First-principles data

Task: estimate the r²SCAN result for CaLaMg$_{2}$ (#123).
Answer: interband ε2 (3 eV) 8.0 and interband ε2 (5 eV) 3.4

Task: estimate the r²SCAN result for Hf$_{5}$K$_{4}$O$_{12}$ (#164).
Answer: hole mass (in the ab plane) 1.5 m_e

Task: estimate the r²SCAN result for AuZn3 (P63/mmc).
Answer: colour CIELAB (L*) 86, colour CIELAB (a*) -2, colour CIELAB (b*) -6 and colour CIELAB (C*) 7

Q: What does r²SCAN give for Cu$_{4}$Ga$_{3}$La$_{2}$Si (#115)?
A: The permittivity at 633 nm (ε1) is -5.1 and the permittivity at 633 nm (ε2) is 16.